Simulation summary

La2Ta3NbIr4 (C222) by SCAN (remark: doubtful: it includes the strain energy of another functional's geometry) -> alloy formation enthalpy from the I4/mmm parent compounds LaTa2Ir2 and LaNb2Ir2 0.420 meV atom⁻¹